PBEsol predicts that Sr2RuBiO6 in P4/mmm has a magnetic moment of 0.20 μB per atom.

RPBE gives Fe3Mn in C2/m a magnetic moment of 0.00 μB per atom.